First-principles data

amorphous InGaZnO4, O atom (bonded to 3 In; 2.85 Å from the defect) at an O vacancy holding two H (charge 0; as two H on metals; the missing O was bonded to 1 In, 1 Ga and 1 Zn; nearest metals Ga at 1.9 Å, Zn at 2.3 Å, In at 2.5 Å, Ga at 2.8 Å and Ga at 3.1 Å) by DFT-r2SCAN (remark: such values missed their lab check; a learned potential made the glass; includes a lasting rearrangement of the glass) -> ¹⁷O quadrupolar coupling constant C_Q 3.96 MHz, electric-field-gradient (EFG) asymmetry η 0.36